Task: estimate the r²SCAN ΔSCF on r²SCAN+rVV10 geometries result for a C atom (bonded to O and Co, and to 3 Ru of the surface) of intact adsorbed Co(CO)3(NO) on bare Ru(0001) (coverage 0.99 per nm²) (remark: not checked against measurements; partly dissociated, with a bond stretched by over 18%).
Answer: C 1s BE shift (adsorbate-free surface WF added, ref. C bound to O and Co in Co(CO)$_3$(NO) gas) -3.38 eV, initial-state part of the C 1s shift (relative to C bonded to O and Co in gaseous Co(CO)3(NO), after adding the adsorbate-free surface's work function) 0.11 eV and final-state (screening) part of the C 1s shift (relative to C bonded to O and Co in gaseous Co(CO)3(NO), after adding the adsorbate-free surface's work function) -3.49 eV